Calculated properties

r2SCAN molecular dynamics run on H-passivated Si0.5Ge0.5(100)-2×1 (one H on every dimer atom) after an uptake of 1.6 HF/nm², recoil ejection of GeH2 from the surface, kick along the outward normal to the group GeH2 as a whole, which has 1 Ge-Ge and 1 Ge-Si bonds to the surface and whose Ge lies 1.34 Å below the highest atom, 1.22 nm² cell at 0 K, one trajectory after a recoil of 5.498 eV finished: restoring force on GeH2 at 14.8 fs = 2.69 eV/Å, restoring force on GeH2 at 29.8 fs = 3.20 eV/Å, restoring force on GeH2 at 49.3 fs = 2.92 eV/Å, restoring force on GeH2 at 80.8 fs = 1.13 eV/Å, restoring force on GeH2 at 131.8 fs = 0.47 eV/Å